{"compound": "O10 Rb1 V4", "space_group": "C2/m, No. 12", "method": "r²SCAN", "ΔEf [eV/atom]": -2.55}
{"compound": "Mn3 Ni2 O8", "space_group": "Pmn2_1, No. 31", "method": "HSE06, on the structure from r2SCAN+U, of the electrons alone, at long wavelengths", "refractive index n": 2.479, "birefringence": 0.398}
{"compound": "Ba2 Bi1 Sn2", "space_group": "Cmmm, No. 65", "method": "r2SCAN+rVV10, from the optical spectrum", "plasma frequency of the conduction electrons [eV]": 3.00}
{"compound": "Cu1 Li1 O6 V2", "space_group": "R3, No. 146", "system": "temperature: 300, bands: hse06, carriers: electrons, doping: 19", "method": "strained cells' stresses (r2SCAN+U)", "input longitudinal modulus for the AMSET calculation [GPa]": 187}
{"compound": "BiAsO4", "space_group": "I41/a", "method": "HSE", "theoretical energy gap [eV]": 4.41}
{"compound": "As1 In4 P3", "space_group": "I-42m, No. 121", "system": "temperature: 300", "method": "Boltzmann equation in r2SCAN+rVV10", "mean phonon thermal conductivity κph at 300 K calculated using r2SCAN with van der Waals corrections [W/(m K)]": 40.0, "r2SCAN BTE phonon thermal conductivity κph in the direction of poorest heat conduction at 300 K [W/(m K)]": 39.28, "ratio of largest to smallest principal lattice thermal conductivity at 300 K from the phonon Boltzmann equation at the r²SCAN level": 1.03, "average relative linewidth ⟨Γ/ω⟩ at 300 K from the r2SCAN phonon Boltzmann equation [%]": 0.62, "relative coherence contribution to the lattice thermal conductivity at 300 K (BTE, r2SCAN) [%]": 0.30}
{"compound": "Li1 Pt7(110) slab", "space_group": "Fm-3m, No. 225", "method": "r²SCAN", "work function [eV]": 5.04}
{"compound": "Lu2MgS4 thiospinel", "method": "r²SCAN", "TD-DFT optical penetration depth δp at λ = 30.4 nm [nm]": 25.4, "TD-DFT optical penetration depth δp at λ = 58.4 nm [nm]": 23.5, "R(30.4 nm) from TDDFT [%]": 0.42, "R(58.4 nm) from TDDFT [%]": 6.6}
{"compound": "O6 Sn2 Ti1", "space_group": "P4_2/mnm, No. 136", "method": "r²SCAN", "κ_lat along the a axis at 300 K from the phonon Boltzmann equation in r2SCAN [W/(m K)]": 17.64, "b-axis lattice thermal conductivity at 300 K from the Boltzmann transport equation with r2SCAN [W/(m K)]": 17.64, "κL,c(300 K) from DFT (r2SCAN) + phonon BTE [W/(m K)]": 21.09, "Λ at κ_cum/κL = 0.5 (r2SCAN phonon BTE, 300 K) [nm]": 63.0, "lattice contribution to the thermal conductivity at 300 K (directional average, single isotope per element, r2SCAN + BTE) [W/(m K)]": 19.25, "r2SCAN BTE 4ph share of heat-carrying phonon scattering at T = 300 K [%]": 3.6}
{"compound": "Ga1 Ge3 Sc4 Y5", "space_group": "Cm, No. 8", "method": "r²SCAN", "bulk modulus K [GPa]": 70}
{"compound": "layered perovskite Ca3Ti2O7", "system": "compare: mixture", "method": "GGA-PBEsol", "volume calculated with the PBEsol functional [Å³/atom]": 11.76, "PBEsol formation enthalpy ΔHf at 0 K [eV/atom]": -3.209, "experimental value": "formation enthalpy -3950.5 kJ/mol (298 K)"}
{"compound": "AgZnGaTe3", "space_group": "C2221", "system": "(100) surface", "method": "r2SCAN+rVV10", "surface energy γ [J/m²]": 0.50}